At the r2SCAN+rVV10 level, a Cl atom (bonded to 3 Co of the surface) of reacted SiMe3Cl (split into C2H6Si (on Co), CH3 (on Co) and Cl (on Co)) on pristine cobalt (0001) substrate (coverage 1.19 per nm²) (remark: other products may be lower) shows a shortest bond length Cl-Co (to the surface) of 2.30 Å, a longest bond length Cl-Co (to the surface) of 2.42 Å and a height above the adsorbate-free surface's top heavy atom of 1.9 Å.